Q: What does r2SCAN give for orthorhombic Ba$_8$Si$_6$Bi in Pbcn?
A: The Fermi-level density of states g(E$_F$) in the presence of SOC is 0.10 per eV per atom.